formula	symmetry	system	method	remark	E_surf [J m-2]
Ti-Nb-Al compound TiNbAl	No. 194	(11-20) face, 9.2 Å film	SCAN+rVV10	-	2.5
ferric arsenate (FeAsO4)	No. 31	(100) face, 5.8 Å film	r2SCAN meta-GGA	not the ground state	0.7
InBiS2 (indium bismuth sulfide)	No. 12	(010) face, 3.7 Å film	HSE06 hybrid DFT	doubtful: it includes the strain energy of another functional's geometry	0.2
Ti-Co compound Ti4Co	No. 87	(100) face, 7.0 Å film	DFT-LDA	doubtful: it includes the strain energy of another functional's geometry	2.3
monoclinic double perovskite Sr2InNbO6	-	(010) face, 5.8 Å film	HSE06 hybrid DFT	-	1.0
Ta3Al	Cmcm	(001) surface, 9.3 Å film	optB88-vdW	doubtful: it includes the strain energy of another functional's geometry	2.4
HgGeSe	No. 11	(010) face, 4.0 Å film	DFT-LDA	doubtful: it includes the strain energy of another functional's geometry	0.4
Co-Au-Cu-Sn compound CoAu2CuSn4	No. 156	(11-20) face, 10.3 Å film	DFT (PBEsol)	-	1.0
Sc3Te2Se2	No. 12	(110) face, 11.1 Å film	DFT (PBEsol)	-	0.7
ordered LaSe0.8S0.2	No. 139	(100) face, 8.5 Å film	PET-OMat-S (machine-learned potential)	-	0.8
Mo-Ni compound MoNi2	No. 139	(001) face, 16.1 Å film	DFT (PBEsol)	-	2.5
Y2PTe	R-3m	(11-20) surface, 6.1 Å film	HSE06 hybrid DFT	doubtful: it includes the strain energy of another functional's geometry	1.2
Nb3C2 (niobium carbide)	No. 167	(0001) face, 12.5 Å film	r2SCAN meta-GGA	-	3.3
Au3Ag2In2	P-1	(001) surface, 13.2 Å film	DFT (PBEsol)	-	0.9
TiTa2Ge6	C222	(001) surface, 13.5 Å film	HSE06 hybrid DFT	doubtful: it includes the strain energy of another functional's geometry	2.2
MnO2	Fd-3m	(001) surface, 4.0 Å film	PET-OMat-S (machine-learned potential)	not the ground state	1.0
HfZrAs2S2	Imm2	(100) surface, 5.3 Å film	HSE06 hybrid DFT	doubtful: it includes the strain energy of another functional's geometry	1.2
Ti-Co-Al compound TiCoAl	No. 63	(001) face, 4.0 Å film	r2SCAN meta-GGA	-	2.1
Ta-Nb-Mo-Mn compound TaNbMoMn	No. 99	(110) face, 13.2 Å film	r²SCAN+rVV10	doubtful: the cells may be in different spin or electronic states, so their differences needn't come from the stated change	3.1
BaPt2Sb2 (barium platinum antimonide)	No. 12	(110) face, 4.8 Å film	DFT (PBEsol)	-	0.6
Ba-Ag-Ga compound BaAgGa3	No. 107	(100) face, 6.7 Å film	DFT-LDA	doubtful: it includes the strain energy of another functional's geometry	1.0
YTaN2O	No. 62	(100) face, 11.4 Å film	MACE-MPA-0 (machine-learned potential)	-	1.3
Mg3Zn3S5Se	No. 8	(010) face, 5.9 Å film	DFT-LDA	doubtful: it includes the strain energy of another functional's geometry	0.7
V11Pt	Immm	(001) surface, 12.4 Å film	r2SCAN meta-GGA	-	3.1